First-principles data

| Crystal | Case | Theory | Effective coordination of N atoms | Mean bond distance of N to its bonded neighbours [Å] |
|---|---|---|---|---|
| sphalerite-structure AlN:(Mg,W) with 37.5 at.% Mg and 12.5 at.% W relative to all cations | no applied stress, one SQS realization with cell contents Al24Mg18W6N48 | r2SCAN+rVV10 | 3.6 | 1.932 |
| rocksalt-structured AlN with 4.17% of its cation sites taken by Be and 4.17% by Si | no applied stress, one SQS realization with cell contents Al44Be2Si2N48 | r2SCAN+rVV10 | 5.9 | 2.003 |
| polar Pca2₁ phase of Hf0.5Zr0.5O2 doped with N on 3.12% of anion sites and compensated by vacancies on 1.56% of O sites | in-plane lattice fixed to the polar phase's (111) plane at +2% biaxial strain, most stable orientation of this phase, one Hf16Zr16O61N2 special quasirandom structure | r2SCAN+rVV10 | 3.8 | 2.138 |
| antipolar Pbca ZrO2 co-doped with 6.25% Nb on the cation sublattice and 3.12% N on the anion sublattice | no applied stress, one SQS realization with cell contents Zr30Nb2O62N2 | r2SCAN+rVV10 | 2.8 | 2.021 |